DFT results

[r2SCAN] Fe2AlS4 in Fd-3m (remark: the magnetic order is undecided): maximum magnetic moment on an individual atom = 3.63 Bohr magnetons, J_s = 0.00 T, Fermi-level spin polarization magnitude = 0.00 %
[r2SCAN+rVV10] Ca₂LaY₅Te₈ in C2/m: E_f = -1.66 eV/atom
[r2SCAN] La6TeO12 in R-3: volume per atom = 16.2 Å³/atom
[r2SCAN] GaAl₄N₅ in P3m1, temperature: 300, grain: 20: κ_ph ∥ c (300 K, BTE, r2SCAN) = 58.02 W/(m K)